Nb<sub>2</sub>Ru (P-3m1), at 6 GPa; HISS; mean atomic volume 15.7 Å3/atom
NiGeO3 (R3c); PET-OMat-S (machine-learned potential) (remark: not the ground state); mean atomic volume 9.8 Å3/atom
Sr<sub>2</sub>Ca<sub>2</sub>Bi<sub>2</sub>S (I4/mmm); AM05; mean atomic volume 33.3 Å3/atom
ordered Sn<sub>0.125</sub>Ge<sub>0.75</sub>Si<sub>0.125</sub> (R3m); PET-OMAD-S (machine-learned potential); mean atomic volume 23.8 Å3/atom